{"compound": "cubic CdTe(100) with a face-centered cubic Au(100) overlayer", "method": "r2SCAN+rVV10", "shortest interatomic distance across the interface [angstrom]": 2.71, "potential step due to the interface dipole [eV]": -0.461}
{"compound": "trigonal BaMg2P2(0001) grown on trigonal BaMg2As2(0001), lattice match 3", "method": "r2SCAN+rVV10 with HSE06 band edges", "valence band offset ΔEv (positive if lower in BaMg2As2) [eV]": -0.511, "conduction band offset ΔEc (positive if lower in BaMg2As2) [eV]": -0.328}
{"compound": "hexagonal Sc5Ge3(0001)/rhombohedral InSe(0001) contact", "method": "r2SCAN+rVV10 with HSE06 band edges", "remark": "this method failed a lab check: a barrier's change between two metals on one substrate", "Ec − EF at the interface [eV]": 0.687, "EF − Ev at the interface [eV]": 0.437}
{"compound": "orthorhombic perovskite NdScO3(001) grown on tetragonal CuInS2(110), lattice match 2", "method": "r2SCAN+rVV10 with HSE06 band edges", "remark": "4f levels left out", "valence band offset ΔEv (positive if lower in CuInS2) [eV]": -1.87, "conduction band offset ΔEc (positive if lower in CuInS2) [eV]": 3.06}
{"compound": "Fddd TiGe2(001) on P63/mmc PtSn(10-11)", "method": "r2SCAN+rVV10", "work per unit area to separate the interface into two free surfaces [J m⁻²]": 2.52, "shortest interatomic distance across the interface [angstrom]": 2.38, "V_CPD [eV]": -0.546}
{"compound": "vertical BiBrTe/PtTeSe heterostructure of monolayers", "method": "r2SCAN+rVV10 with HSE06 band edges", "remark": "this method failed a lab check: barrier for holes", "valence band offset ΔEv (positive if lower in BiBrTe) [eV]": 0.346}
{"compound": "orthorhombic GeS(100) grown on monoclinic Ba2ZnO3(001)", "method": "r2SCAN+rVV10 with HSE06 band edges", "valence band offset ΔEv (positive if lower in Ba2ZnO3) [eV]": 1.92, "conduction band offset ΔEc (positive if lower in Ba2ZnO3) [eV]": -0.865}
{"compound": "Fddd Sc2S3(001) on Fd-3m Si(110), fit 4", "method": "r2SCAN+rVV10", "work per unit area to separate the interface into two free surfaces [J m⁻²]": 1.14, "shortest interatomic distance across the interface [angstrom]": 2.24, "potential step due to the interface dipole [eV]": -1.03}